RPBE//rev-vdW-DF2 gives CH3C(C)CHC(C)CH3 adsorbed on O-precovered Ru(0001) with 3.9 O atoms per nm² (1.02 nm² cell) (remark: the same calculation in rev-vdW-DF2 missed its lab check on clean surfaces) an E_form using CH4 gas and H2 gas as references of 8.00 eV and a change in adsorption energy relative to the clean surface (positive = weaker binding) of 0.86 eV. HSE06 (relaxed in HSE06) gives the interstitial N2 molecule in InGaZnO4 (amorphous, low density, 4.75 g/cm³) (at a site beside a void where it rests at charge 0 as an N2 molecule, with N bonded to no metal, and N bonded to Zn at 2.30 Å, Fermi level at the conduction band minimum, against N2 gas) (remark: a learned potential made the glass; not checked against measurements; without dispersion; one site in one model) a charged-state formation energy (q = 0) of -0.15 eV. r2SCAN+rVV10//rev-vdW-DF2 gives CHNH* on Mo(321) (remark: the same calculation in rev-vdW-DF2 missed its lab check) an energy of formation from CH4(g), NH3(g) and H2(g) of 0.07 eV.